Computed values

Formula; Symmetry; Theory; Remark; Bulk modulus [GPa]
MoW3Pt4; Fmm2; PET-OMAD-S (machine-learned potential); -; 302
Ti3ScAsP; Amm2; PET-OMAD-S (machine-learned potential); -; 125
PtIn5; I4/mcm; PBEsol; -; 71
Mg3PdAl3Sn2; P-62m; HSE06; -; 68
SnZrHf; P-62m; PBEsol; -; 121
RhAuGeSeS3; C2/m; MACE-MPA-0 (machine-learned potential); -; 85
Hf3Zr4Sc5Co2Bi4; Amm2; MACE-MPA-0 (machine-learned potential); -; 91
ZnHgMg2S4; R3m; PBEsol; -; 62
CuCaSrSb; I-4m2; PBEsol; -; 41
SnInPd4Ca2; P-3m1; SevenNet-l3i5 (machine-learned potential); -; 67
BiY2SbO6; R3; MACE-MPA-0+D3(BJ) (machine-learned potential); -; 40
Al5Co4Ir; P4/mmm; MACE-MPA-0 (machine-learned potential); -; 200
PbSnCu8Pt6; P-1; SevenNet-l3i5 (machine-learned potential); -; 143
CoZrHfSi2; C2/m; MACE-MPA-0 (machine-learned potential); -; 156
Ga4Ni2CoCa; R-3m; MACE-MPA-0 (machine-learned potential); -; 81
chalcopyrite ZnSiAs2; I-42d; PBEsol; -; 75
Al2InNP2; I-4m2; PBEsol; -; 98
Co2Cr2VNb3; I4mm; PBEsol; -; 227
Ag4Zn4InGa3; P3m1; PBEsol; -; 85
In4AuAg3O8; R-3m; PBEsol; -; 126
RuCr3V2Mn2; Pmmm; r2SCAN; doubtful; 145
LaK3Br6; R-3; PBEsol; -; 13
HfBaAs2; P6_3/mmc; PBEsol; -; 70
Sr6GeN2; C2/m; PET-OMat-S (machine-learned potential); -; 29